Simulation summary

[rev-vdW-DF2] wurtzite SiC, starting from the wurtzite structure: ΔE (vs. P3m1 phase) = -822.0 meV atom⁻¹